Calculated properties

| crystal | space group | theory | atomic volume [A^3/atom] |
|---|---|---|---|
| InZrSc₂O | P4/mmm | HSE06 hybrid DFT | 17.6 |